At the RPBE//rev-vdW-DF2 level, the carbon-depositing step CHCCHC* → CHCCH* + C* on the (100) face of rhodium shows an ETS − EIS, with the adsorbed reactant as initial state of 0.90 eV.
At the r2SCAN-D4/SMD//B3LYP-D4 level, the aqueous cleavage of the Si-H bond of SiH-H on an edge of a ten-atom cage cut from silicon and capped with H, as on a (100) face (a cluster model of silicon) by water (helped by NH3) (3 additional explicit water molecules, 1 M etchant, associative mechanism) (remark: this method missed its lab check; the change with temperature is unreliable) shows a log10 of the Eyring rate constant per bond (s⁻¹) at 80 °C and 1 M etchant of -0.5.
At the PW6B95-D3(BJ)//ωB97X-D3(BJ) level, an intermediate of the gas-phase ligand exchange PtH(CH3)(cod) + SiH4 → PtH2(cod) + SiH3CH3 (singlet, whose only reacting bonds are the old Pt-C and the new Pt-H; cod: 1,5-cyclooctadiene) (remark: not checked against measurements) shows a H(298 K) − ΣH(free reactants, 298 K) of -5.8 kJ mol⁻¹.
At the r2SCAN molecular dynamics level, the W PKA in WS2 (tungsten sulfide) (2H, 6-fold S-coordinated PKA, 150 atoms, T = 0 K, r2SCAN+rVV10 lattice constants, PKA direction [-1 0.52 0.48 0.11] at 36° to a bond, impact parameter 0.9 Å on the W atom 3.0 Å ahead, one run, E_PKA = 35.7 eV) shows an elapsed time t at peak PE of 153.1 fs, a distance of the primary knock-on atom (PKA) from its initial position when the potential energy is highest of 3.30 angstrom, a minimum S–S distance reached in the cell of 1.95 angstrom, a minimum S–W distance reached in the cell of 1.83 angstrom and a minimum W–W distance reached in the cell of 1.83 angstrom.